Simulation summary

Crystal, Symmetry, System, Method, Enthalpy of formation [eV per atom], experiment
ordered Cd0.4Zn0.6O, C2, -, r2SCAN, -1.43, -
FeIr, P63/mmc, -, r2SCAN, -0.12, -
Bi2 O3, P63, -, r2SCAN, -1.21, Bi2 O3 (P21/c): formation enthalpy = -138 kcal/mol (298 K)
SrFe2O5, C2/c, -, r2SCAN+U, -1.79, -
As2 Cd1 Rb1 Ti1, P-4m2, -, r2SCAN, -0.54, -
Lu1 O4 Sb1, P21/c, no spin, r2SCAN, -2.60, -
YCu3Sb3, P4/nmm, -, r2SCAN+rVV10, -0.17, -
Mg1 O6 Sn2 V1, R-3, -, r2SCAN+U, -2.21, -
Hf1 La1 O6 Sb1, P21/c, -, r2SCAN+rVV10, -3.01, -
Fe5 Mn4, P-3m1, -, r2SCAN, 0.10, -
Ge1 Mn1 Ni2 O6, P-1, -, r2SCAN+U, -1.60, -
Al1 As1 Be1 Te1, Pmn21, -, r2SCAN+rVV10, -0.52, -
Cu4VO4, Cmcm, -, r2SCAN+U, -1.14, -
Al1 As3 Cd1 Ge1, C2, -, r2SCAN+rVV10, -0.28, -
Ge, I-42d, -, r2SCAN, 0.45, -
LiMnOF, P3m1, -, r2SCAN+U, -2.46, -